Simulation summary

Compound  Space group  Method  Remark  Highest zone-center phonon [cm-1]
ZrTi3MoN5  R3m  PET-OMat-S (machine-learned potential)  without LO-TO splitting  563